Computed values

iron selenide (FeSe) in P4/nmm, #129, neutral iron-site vacancy, 32-atom supercell at -1.5% equibiaxial strain parallel to (001), Se-rich growth conditions
functional: PET-OMat-S (machine-learned potential)
remark: doubtful: it includes the strain energy of another functional's geometry
formation energy E_f: -0.14 eV

GeSi₆ in Cm, #8, neutral silicon-site vacancy (site 1 of 12), 42-atom simulation cell, Si-rich chemical potentials
functional: DFT-LDA
remark: doubtful: it includes the strain energy of another functional's geometry
formation energy E_f: 2.85 eV